crystal & symmetry & functional & E$_{f}$ [eV/atom] \\
\hline
Mg2Pb2ZnSe5 & Imm2 & r²SCAN-L & -0.83 \\